Simulation summary

vapor-phase conversion of TaI5 and GeH4 into TaHI4 and GeH3I by exchange of ligands by transition-state theory with Eckart tunneling on ωB97M-V//ωB97X-D3(BJ) (remark: not checked against measurements) -> log10 of the reaction probability per collision (100 °C, high-pressure limit) -14.2, log10 of the reaction probability per collision (200 °C, high-pressure limit) -12.1, log10 of the reaction probability per collision (300 °C, high-pressure limit) -10.7, log10 of the reaction probability per collision (400 °C, high-pressure limit) -9.7
the gas-phase ligand exchange Ir(CH2CHCHCH2)Cp + AlCl3 → Ir(CH2CHCHCH2)Cl + AlCpCl2 by transition-state theory with Eckart tunneling on ωB97M-V//ωB97X-D3(BJ) (remark: not checked against measurements; in ωB97M-V at 300 °C it's limited by the products' separation, so only an upper bound; the pair may be trapped as a complex) -> log10 of the reaction probability per collision (100 °C, high-pressure limit) -21.1, log10 of the reaction probability per collision (200 °C, high-pressure limit) -16.3, log10 of the reaction probability per collision (300 °C, high-pressure limit) -13.1, log10 of the reaction probability per collision (400 °C, high-pressure limit) -10.9
gas-phase oxidative-addition pathway from Ru(CH2CHCH2)2 + CH3CH2I to Ru(CH2CHCH2)2(C2H5)I by transition-state theory with Eckart tunneling on ωB97M-V//ωB97X-D3(BJ) (remark: this method missed its lab check on rates; part of the path wasn't followed, so the barrier may be higher; overstated, as the saddle lies below the reactants; may be far slower at low pressure; backside and radical paths weren't searched) -> log10 of the reaction probability per collision (100 °C, high-pressure limit) -1.3, log10 of the reaction probability per collision (200 °C, high-pressure limit) -2.4, log10 of the reaction probability per collision (300 °C, high-pressure limit) -3.1, log10 of the reaction probability per collision (400 °C, high-pressure limit) -3.6
the gas-phase oxidative addition Rh(CH2CHCH2)(CO) + SiH2Cl2 → Rh(CH2CHCH2)(SiH2Cl)Cl(CO) by transition-state theory with Eckart tunneling on ωB97M-V//ωB97X-D3(BJ) (remark: this method missed its lab check on rates; part of the path wasn't followed, so the barrier may be higher; a lower saddle may exist; overstated, as the saddle lies below the reactants; may be far slower at low pressure) -> log10 of the reaction probability per collision (100 °C, high-pressure limit) 0.0, log10 of the reaction probability per collision (200 °C, high-pressure limit) -0.3, log10 of the reaction probability per collision (300 °C, high-pressure limit) -1.0, log10 of the reaction probability per collision (400 °C, high-pressure limit) -1.7
the gas-phase silylation Sc(N(CH3)2)3 + SiH4 → Sc(N(CH3)2)2(SiH3) + HN(CH3)2 by transition-state theory with Eckart tunneling on ωB97M-V//ωB97X-D3(BJ) (remark: not checked against measurements) -> log10 of the reaction probability per collision (100 °C, high-pressure limit) -11.1, log10 of the reaction probability per collision (200 °C, high-pressure limit) -9.2, log10 of the reaction probability per collision (300 °C, high-pressure limit) -8.1, log10 of the reaction probability per collision (400 °C, high-pressure limit) -7.3
the gas-phase protolysis SiHI2N(CH3)2 + HI → SiI3N(CH3)2 + H2 by transition-state theory with Eckart tunneling on ωB97M-V//ωB97X-D3(BJ) (remark: this method missed its lab check on rates) -> log10 of the reaction probability per collision (100 °C, high-pressure limit) -25.7, log10 of the reaction probability per collision (200 °C, high-pressure limit) -21.2, log10 of the reaction probability per collision (300 °C, high-pressure limit) -18.3, log10 of the reaction probability per collision (400 °C, high-pressure limit) -16.2
gas-phase oxidative-addition pathway from Pt(CH3)2 + HF to PtH(CH3)2F by transition-state theory with Eckart tunneling on ωB97M-V//ωB97X-D3(BJ) (remark: this method missed its lab check on rates; may be far slower at low pressure) -> log10 of the reaction probability per collision (100 °C, high-pressure limit) -11.0, log10 of the reaction probability per collision (200 °C, high-pressure limit) -9.5, log10 of the reaction probability per collision (300 °C, high-pressure limit) -8.4, log10 of the reaction probability per collision (400 °C, high-pressure limit) -7.6
gas-phase reaction Al(CH3CH(CH3)O)(CH3)2 + SiCl(OSiH3)3 → Al(CH3CH(CH3)O)(CH3)Cl + Si(CH3)(OSiH3)3, second reactant: a molecular model of a chloride; surface modeled: silica by transition-state theory with Eckart tunneling on ωB97M-V//ωB97X-D3(BJ) (remark: not checked against measurements; the pair has a much lower bound form, so the molecule may stay on the site instead; another of the model's groups binds in the highest saddle, which may lie too low) -> log10 of the reaction probability per collision (100 °C, high-pressure limit) -16.0, log10 of the reaction probability per collision (200 °C, high-pressure limit) -14.6, log10 of the reaction probability per collision (300 °C, high-pressure limit) -13.5, log10 of the reaction probability per collision (400 °C, high-pressure limit) -12.8
gas-phase ligand exchange Ir(Me-amd)(CO)2 + SiH2Cl2 → IrCl(CO)2 + SiH2ClN(C(CH3)(NCH3))(CH3), Me-amd: N,N'-dimethylacetamidinate by transition-state theory with Eckart tunneling on ωB97M-V//ωB97X-D3(BJ) (remark: not checked against measurements) -> log10 of the reaction probability per collision (100 °C, high-pressure limit) -12.5, log10 of the reaction probability per collision (200 °C, high-pressure limit) -11.4, log10 of the reaction probability per collision (300 °C, high-pressure limit) -10.6, log10 of the reaction probability per collision (400 °C, high-pressure limit) -10.0
gas-phase protolysis Sc(Me-amd)Cp2 + CH3OH → Sc(Me-amd)(CH3O)Cp + CpH, Me-amd: N,N'-dimethylacetamidinate by transition-state theory with Eckart tunneling on ωB97M-V//ωB97X-D3(BJ) (remark: this method missed its lab check on rates) -> log10 of the reaction probability per collision (100 °C, high-pressure limit) -11.9, log10 of the reaction probability per collision (200 °C, high-pressure limit) -10.7, log10 of the reaction probability per collision (300 °C, high-pressure limit) -9.9, log10 of the reaction probability per collision (400 °C, high-pressure limit) -9.3
the gas-phase ligand exchange Rh(acac)(cod) + Al(CH3)2Cl → Rh(cod)Cl + Al(acac)(CH3)2, acac: acetylacetonate, cod: 1,5-cyclooctadiene by transition-state theory with Eckart tunneling on ωB97M-V//ωB97X-D3(BJ) (remark: not checked against measurements; overstated, as the saddle lies below the reactants) -> log10 of the reaction probability per collision (100 °C, high-pressure limit) -2.0, log10 of the reaction probability per collision (200 °C, high-pressure limit) -3.1, log10 of the reaction probability per collision (300 °C, high-pressure limit) -3.7, log10 of the reaction probability per collision (400 °C, high-pressure limit) -4.2
reaction of Ru(OH)F4 with H2O to form Ru(OH)2F3 and HF in the gas phase by transition-state theory with Eckart tunneling on ωB97M-V//ωB97X-D3(BJ) (remark: this method missed its lab check on rates; needs a change of spin, so may be far slower; overstated, as the saddle lies below the reactants) -> log10 of the reaction probability per collision (100 °C, quartet path, high-pressure limit) 0.0, log10 of the reaction probability per collision (200 °C, quartet path, high-pressure limit) -0.2, log10 of the reaction probability per collision (300 °C, quartet path, high-pressure limit) -0.7, log10 of the reaction probability per collision (400 °C, quartet path, high-pressure limit) -1.3
protonolysis channel of the gas-phase HfI4 + (CH3)3CNH2 reaction leading to Hf((CH3)3CNH)I3 + HI by transition-state theory with Eckart tunneling on ωB97M-V//ωB97X-D3(BJ) (remark: this method missed its lab check on rates) -> log10 of the reaction probability per collision (100 °C, high-pressure limit) -12.5, log10 of the reaction probability per collision (200 °C, high-pressure limit) -11.1, log10 of the reaction probability per collision (300 °C, high-pressure limit) -10.1, log10 of the reaction probability per collision (400 °C, high-pressure limit) -9.4
gas-phase protolysis Pt(CH3)Cp(OH)2 + H2O → PtCp(OH)3 + CH4 by transition-state theory with Eckart tunneling on ωB97M-V//ωB97X-D3(BJ) (remark: this method missed its lab check on rates) -> log10 of the reaction probability per collision (100 °C, high-pressure limit) -32.7, log10 of the reaction probability per collision (200 °C, high-pressure limit) -26.9, log10 of the reaction probability per collision (300 °C, high-pressure limit) -23.1, log10 of the reaction probability per collision (400 °C, high-pressure limit) -20.4
the gas-phase reaction Si(CH3)3(OCH3) + SiCl(OSiH3)3 → SiCl(CH3)3 + Si(OCH3)(OSiH3)3, second reactant: a molecular model of a chloride; surface modeled: silica by transition-state theory with Eckart tunneling on ωB97M-V//ωB97X-D3(BJ) (remark: not checked against measurements; part of the path wasn't followed, so the barrier may be higher; a lower saddle may exist) -> log10 of the reaction probability per collision (100 °C, high-pressure limit) -21.2, log10 of the reaction probability per collision (200 °C, high-pressure limit) -18.3, log10 of the reaction probability per collision (300 °C, high-pressure limit) -16.4, log10 of the reaction probability per collision (400 °C, high-pressure limit) -15.0
gas-phase reaction CpIn + HCl → InCl + C5H6 by transition-state theory with Eckart tunneling on ωB97M-V//ωB97X-D3(BJ) (remark: this method missed its lab check on rates) -> log10 of the reaction probability per collision (100 °C, high-pressure limit) -9.5, log10 of the reaction probability per collision (200 °C, high-pressure limit) -8.2, log10 of the reaction probability per collision (300 °C, high-pressure limit) -7.4, log10 of the reaction probability per collision (400 °C, high-pressure limit) -6.8
the gas-phase protolysis Ru(MeCp)2 + CH3OH → Ru(CH3O)(MeCp) + MeCpH, MeCpH: 1-methylcyclopentadiene by transition-state theory with Eckart tunneling on ωB97M-V//ωB97X-D3(BJ) (remark: this method missed its lab check on rates) -> log10 of the reaction probability per collision (100 °C, high-pressure limit) -33.8, log10 of the reaction probability per collision (200 °C, high-pressure limit) -27.2, log10 of the reaction probability per collision (300 °C, high-pressure limit) -23.2, log10 of the reaction probability per collision (400 °C, high-pressure limit) -20.4
gas-phase ligand exchange Ta((CH3)3CN)(N(CH3)2)3 + SiH2I2 → Ta((CH3)3CN)(N(CH3)2)2I + SiH2IN(CH3)2 by transition-state theory with Eckart tunneling on ωB97M-V//ωB97X-D3(BJ) (remark: not checked against measurements; a far lower saddle may exist; overstated, as the saddle lies below the reactants) -> log10 of the reaction probability per collision (100 °C, high-pressure limit) -5.4, log10 of the reaction probability per collision (200 °C, high-pressure limit) -5.9, log10 of the reaction probability per collision (300 °C, high-pressure limit) -6.1, log10 of the reaction probability per collision (400 °C, high-pressure limit) -6.3
the gas-phase protolysis Al(C2H5)3 + CH3SH → Al(C2H5)2(CH3S) + C2H6 by transition-state theory with Eckart tunneling on ωB97M-V//ωB97X-D3(BJ) (remark: this method missed its lab check on rates) -> log10 of the reaction probability per collision (100 °C, high-pressure limit) -7.2, log10 of the reaction probability per collision (200 °C, high-pressure limit) -6.9, log10 of the reaction probability per collision (300 °C, high-pressure limit) -6.7, log10 of the reaction probability per collision (400 °C, high-pressure limit) -6.5
the gas-phase ligand exchange SiHCl3 + SiF4 → SiHCl2F + SiClF3 by transition-state theory with Eckart tunneling on ωB97M-V//ωB97X-D3(BJ) (remark: not checked against measurements) -> log10 of the reaction probability per collision (100 °C, high-pressure limit) -27.1, log10 of the reaction probability per collision (200 °C, high-pressure limit) -22.4, log10 of the reaction probability per collision (300 °C, high-pressure limit) -19.3, log10 of the reaction probability per collision (400 °C, high-pressure limit) -17.2
vapor-phase conversion of TaCl5 and GeH4 into TaHCl4 and GeH3Cl by exchange of ligands by transition-state theory with Eckart tunneling on ωB97M-V//ωB97X-D3(BJ) (remark: not checked against measurements) -> log10 of the reaction probability per collision (100 °C, high-pressure limit) -16.2, log10 of the reaction probability per collision (200 °C, high-pressure limit) -13.5, log10 of the reaction probability per collision (300 °C, high-pressure limit) -11.8, log10 of the reaction probability per collision (400 °C, high-pressure limit) -10.5
the gas-phase protolysis Al(C2H5)Cl2 + HCl → AlCl3 + C2H6 by transition-state theory with Eckart tunneling on ωB97M-V//ωB97X-D3(BJ) (remark: this method missed its lab check on rates) -> log10 of the reaction probability per collision (100 °C, high-pressure limit) -6.0, log10 of the reaction probability per collision (200 °C, high-pressure limit) -5.6, log10 of the reaction probability per collision (300 °C, high-pressure limit) -5.3, log10 of the reaction probability per collision (400 °C, high-pressure limit) -5.1
the gas-phase silylation Ni(tmeda)Cl2 + SiHCl3 → Ni(SiCl3)(tmeda)Cl + HCl, tmeda: tetramethylethylenediamine by transition-state theory with Eckart tunneling on ωB97M-V//ωB97X-D3(BJ) (ωB97X-V for some structures) (remark: not checked against measurements) -> log10 of the reaction probability per collision (100 °C, high-pressure limit) -24.0, log10 of the reaction probability per collision (200 °C, high-pressure limit) -20.2, log10 of the reaction probability per collision (300 °C, high-pressure limit) -17.8, log10 of the reaction probability per collision (400 °C, high-pressure limit) -16.0
gas-phase reaction CoCp(CO)2 + SiCl(OSiH3)3 → CoCl(CO)2 + Si(OSiH3)3(cyclo[CHCHCHCHCH]), second reactant: a molecular model of a chloride; surface modeled: silica by transition-state theory with Eckart tunneling on ωB97M-V//ωB97X-D3(BJ) (remark: not checked against measurements; needs a change of spin, so may be far slower; another path, which needs no crossing of spins, may set the rate) -> log10 of the reaction probability per collision (100 °C, triplet path, high-pressure limit) -24.4, log10 of the reaction probability per collision (200 °C, triplet path, high-pressure limit) -20.7, log10 of the reaction probability per collision (300 °C, triplet path, high-pressure limit) -18.1, log10 of the reaction probability per collision (400 °C, triplet path, high-pressure limit) -16.3